Si(100)-(2×1), with one OH and one H on each dimer, and every OH on the same side of the row versus amorphous HfO2 with 6.7 OH per nm², initial uptake of MoO2Cl2 after the inhibitor (dimethylamino)trimethylsilane (100 Pa; a full layer wherever it stays), precursor at 10 Pa / transition-state theory on HSE06-D3(BJ)//r2SCAN+rVV10 (no better than guessing on published processes) (remark: r2SCAN+rVV10 missed its lab check on sticking probabilities; first steps on ideal surfaces, not a film's selectivity; one patch of a glass that a learned potential made; this approach missed its lab check on selectivity; uptake on hydroxylated Si may be too low) / log10 of the uptake rate on hydroxylated Si over that on HfO2 (250 °C) -26.6